Within r²SCAN+rVV10, amorphous Si66Ba20La8Al6 oxynitride with 17% N (remark: a learned potential made the glass) is found to have a dens. of 3.692 g/cm3, an elastic modulus of 77.286 GPa, a mean coordination of the cations of 5.022, an average bond length of 2.140 Å and a formation energy of -2.808 eV atom⁻¹.